GeS4Se4SiSn2 (space group P1); SCAN (remark: doubtful: it includes the strain energy of another functional's geometry); ΔH_mix relative to SnGeS2Se2 (Cm) and SnSiS2Se2 (Cm) -0.274 meV/atom